Computed values

According to RPBE at r²SCAN's lattice, N on O's site next to Na on Zn's site in wurtzite ZnO (space group P63mc) (charge +2, C1 symmetry) has a nitrogen–oxygen bond distance in the defect center of 1.265 angstrom.